Simulation summary

AlN (space group P63mc), ordered alloy with Sn substituting for 1 of 8 Al atoms, WZ structure, P3m1 Al7SnN8 cell, charge state q = 0 by RPBE -> average lattice constant a (per host unit cell) 3.207 Å, mean c lattice constant per host cell 5.210 Å
Si (space group Fd-3m), ordered alloy with Te substituting for 1 of 16 Si atoms, neutral Si15Te supercell, space group F-43m by DFT (PBEsol) -> average lattice constant a (per host unit cell) 5.493 Å